DFT results

DFT-r2SCAN run on RhPdCu6 (P4/mmm, No. 123) finished: ρ × λ (worst axis) = 9.60 ×10⁻¹⁶ Ω m²
DFT-r2SCAN run on G-phase Ti6Ni7Al16 finished: mean atoms-in-molecules (AIM) charge on Ti = 1.08 e, mean atoms-in-molecules (AIM) charge on Ni = -3.70 e, mean atoms-in-molecules (AIM) charge on Al = 1.21 e